formula & symmetry & system & theory & remark & highest phonon wavenumber at q = 0 (without LO–TO splitting) [1/cm] \\
\hline
MgZnO$_2$ & Cm & (001)-plane biaxial strain: +1.5%, cell clamped out of plane & DFT (PBEsol) & without LO-TO splitting & 520 \\